First-principles data

According to r2SCAN+rVV10, InMe3 adsorbed on amorphous SiO2 with 4.1 F per nm² (undissociated, 0.69 molecules/nm²) (remark: one small patch, and a learned potential made the glass; the surface is metastable, as it has a lower form) has a substrate deformation energy E_def,sub of 0.03 eV, a distortion energy of the adsorbate, E_dist,ads of 0.03 eV, an interaction energy of the deformed adsorbate and surface of -0.66 eV and a ΔEc,nl on adsorption (nonlocal dispersion term) of -0.43 eV.